- Ge$_2$Sc [Cmcm]: r²SCAN bandwidth of hyperbolic dispersion 0.00 eV, chroma C* 4, perceptual lightness L* 78, colour coordinate a* 4, color coordinate b* 1, smallest eigenvalue of the plasma frequency tensor 4.25 eV
- NbS$_4$Ta [P2/m]: r²SCAN bandwidth of hyperbolic dispersion 0.11 eV, chroma C* 23, perceptual lightness L* 69, colour coordinate a* 1, color coordinate b* 23, planar-surface α$_s$ 55 %